Simulation summary

Ni$_{14}$TaSi [P4/mmm, No. 123] / r2SCAN / Ta atomic magnetic moment μ(Ta) -0.10 Bohr magnetons
Ni(UO$_2$)$_2$(AsO$_4$)$_2$·12H$_2$O [P-1, No. 2] / r2SCAN+U+rVV10 / Ni atomic magnetic moment μ(Ni) 1.74 Bohr magnetons
Li8PuO6 [R-3] / r2SCAN+U / Pu atomic magnetic moment μ(Pu) 3.57 Bohr magnetons
Mn2Te2Se [R-3m] / r2SCAN+rVV10 / Mn atomic magnetic moment μ(Mn) 4.08 Bohr magnetons / Te atomic magnetic moment μ(Te) -0.19 Bohr magnetons
Ce2Pd21Si6 [Fm-3m] / r2SCAN / Ce atomic magnetic moment μ(Ce) 0.82 Bohr magnetons
GaAu$_6$Mn$_2$ [P4$_2$/mnm, No. 136] / r2SCAN / Mn atomic magnetic moment μ(Mn) 4.24 Bohr magnetons
Ni$_{12}$CrV$_3$ [P4/mmm, No. 123] / r2SCAN / Cr atomic magnetic moment μ(Cr) 2.95 Bohr magnetons
Ni$_2$FeMo [I-4m2, No. 119] / r2SCAN / Mo atomic magnetic moment μ(Mo) -0.75 Bohr magnetons / Fe atomic magnetic moment μ(Fe) 2.29 Bohr magnetons